Formula; Symmetry; Case; Method; Remark; Result
A15 Mo₃Ge; -; As replacing Mo (As_Mo), 1 in 24; GAM; -; density of states within about 0.4 eV of the Fermi energy 0.529 states/eV per atom
CaMg₂Co₉; R3̄m, no. 166; neutral Mg vacancy defect (v_Mg), 36-atom cell; optPBE-vdW; -; "density of states within about 0.4 eV of the Fermi energy 1.253 states/eV per atom; spin polarisation in the vicinity of the Fermi level -65.47 %; total magnetization of the cell 39.67 μ_B; largest local magnetic moment (spin contribution) 1.613 μ_B"
Ca₃LaY₃Te₈; R3̄m, no. 166; neutral Te-on-Ca antisite defect (Te_Ca), 30-atom cell; r2SCAN; doubtful: the cell, or its vacuum, may be too small for this result; density of states within about 0.4 eV of the Fermi energy 0.247 states/eV per atom
YCu₃P₂; P1̄, no. 2; neutral Y vacancy defect (v_Y), 24-atom cell; HSE06; -; density of states within about 0.4 eV of the Fermi energy 0.166 states/eV per atom
YZnSn; P6₃/mmc, no. 194; Pb replacing Sn (Pb_Sn), 1 in 12; PBEsol; -; density of states within about 0.4 eV of the Fermi energy 0.207 states/eV per atom
MoIr2Al8; Immm; neutral Al-on-Ir antisite, 44-atom cell; mTASK; -; density of states within about 0.4 eV of the Fermi energy 0.269 states/eV per atom
IrIn3; Pnma; -; SG4; -; density of states within about 0.4 eV of the Fermi energy 0.389 states/eV per atom
Ag₃Cu₃Al; R3m, no. 160; In replacing Ag (In_Ag) (site 3 of 3), 1 in 12; r2SCAN; -; density of states within about 0.4 eV of the Fermi energy 0.276 states/eV per atom
NbTi₂Se₆; C2/m, no. 12; -; HSE06; -; density of states within about 0.4 eV of the Fermi energy 0.324 states/eV per atom
WPt₁₂Al₃; P4/mmm, no. 123; -; PBEsol; -; density of states within about 0.4 eV of the Fermi energy 0.511 states/eV per atom
Ba₂SrMnS₄O₂; I4/mmm, no. 139; -; PBEsol; -; "density of states within about 0.4 eV of the Fermi energy 0.631 states/eV per atom; spin polarisation in the vicinity of the Fermi level 21.02 %; largest local magnetic moment (spin contribution) 1.088 μ_B"
PtCuAl₄; C2/m, no. 12; neutral Pt-on-Al antisite defect (Pt_Al) (next to 1 Cu and 3 Pt), 36-atom cell; r2SCAN; -; density of states within about 0.4 eV of the Fermi energy 0.339 states/eV per atom
Sr₂IrPt₃Ga₄; P4̄m2, no. 115; neutral Ga vacancy defect (v_Ga) (site 3 of 3), 30-atom cell; PBEsol; doubtful: it relaxed to a cell whose proportions differ from the given one's by over 8%; density of states within about 0.4 eV of the Fermi energy 0.396 states/eV per atom
UPdSb₂; P4/nmm, no. 129; -; N12; -; "density of states within about 0.4 eV of the Fermi energy 1.678 states/eV per atom; largest local magnetic moment (spin contribution) 2.069 μ_B"
Sc₄Ag₂CuAl; R3̄m, no. 166; neutral Ag-on-Sc antisite defect (Ag_Sc) (8-fold site), 32-atom cell; r²SCAN+SOC; -; density of states within about 0.4 eV of the Fermi energy 0.727 states/eV per atom
Ca2Pt3PdAl4; P-4m2; -; r²SCAN-L; -; density of states within about 0.4 eV of the Fermi energy 0.487 states/eV per atom